Simulation summary

We ran r2SCAN+rVV10 on neutral antisite sulfur on the platinum sublattice (site 4 of 4) in Pt4 S1 Se5 Te2 (P1, #1) (24-atom host supercell) and found that its mean outward NN displacement Δr around the defect is 0.104 Å and its maximum host-atom displacement is 0.123 Å.
When a neutral vacant manganese site in Mn1 O4 Ti2 (I4_1/amd, #141) (28-atom host supercell) is calculated with PBEsol, the mean outward NN displacement Δr around the defect is 0.094 Å and the maximum host-atom displacement is 0.095 Å.
We ran PBEsol on a neutral vacant sulfur site (next to 3 Ge) in Ge6 S3 Sn1 Te4 (Cm, #8) (28-atom host supercell) and found that its mean outward NN displacement Δr around the defect is -0.120 Å and its maximum host-atom displacement is 1.060 Å.
We ran HSE06 on a neutral Y-on-Al antisite in YAlN2 (P-4m2) (32-atom cell) and found that its mean outward NN displacement Δr around the defect is 0.282 Å and its maximum host-atom displacement is 0.288 Å.
When neutral antisite nitrogen on the carbon sublattice (next to 6 Hf) in C2 Hf3 N3 Zr2 (Cm, #8) (30-atom host supercell) is calculated with r2SCAN, the mean outward NN displacement Δr around the defect is 0.023 Å and the maximum host-atom displacement is 0.026 Å.
We ran r2SCAN on neutral antisite hafnium on the titanium sublattice (next to 4 C and 2 N) in C2 Hf1 N2 Ti3 (P4/mmm, #123) (32-atom host supercell) and found that its mean outward NN displacement Δr around the defect is 0.039 Å and its maximum host-atom displacement is 0.042 Å.
When a neutral vacant gallium site in Ga1 Mg3 (Pmmn, #59) (32-atom host supercell) is calculated with r2SCAN, the mean outward NN displacement Δr around the defect is -0.013 Å and the maximum host-atom displacement is 0.119 Å.
We ran r2SCAN on a neutral La vacancy in LaRu2Sb2 (P4/nmm) (30-atom cell) and found that its mean outward NN displacement Δr around the defect is -0.005 Å and its maximum host-atom displacement is 0.037 Å.
When a neutral Ga vacancy in Sc4AgZnGa2 (R-3m) (32-atom cell) is calculated with r2SCAN, the mean outward NN displacement Δr around the defect is -0.067 Å and the maximum host-atom displacement is 0.114 Å.
When a neutral vacant carbon site (site 3 of 3) in monoclinic V6C5 (C2/m, #12) (33-atom host supercell) is calculated with r2SCAN, the mean outward NN displacement Δr around the defect is 0.054 Å and the maximum host-atom displacement is 0.085 Å.
When a neutral Ti-on-In antisite in Hf9TiIn2 (P4/mmm) (24-atom cell) is calculated with r2SCAN, the mean outward NN displacement Δr around the defect is -0.041 Å and the maximum host-atom displacement is 0.067 Å.
We ran r2SCAN on a neutral vacant magnesium site (site 4 of 5) in Mg15 Si1 (P-6m2, #187) (48-atom host supercell) and found that its mean outward NN displacement Δr around the defect is -0.055 Å and its maximum host-atom displacement is 0.279 Å.